DFT results

crystal & system & method & remark & quadrupole coupling C_Q of ¹⁷O [MHz] \\
\hline
amorphous form of InGaZnO$_{4}$ & O atom (bonded to 1 In, 1 Ga and 2 Zn at 1.90 to 2.23 Å), no defects, quench #3 & LAK on r2SCAN geometries & such values missed their lab check; a learned potential made the glass; the sign means little, as η is near 1 & 1.87 \\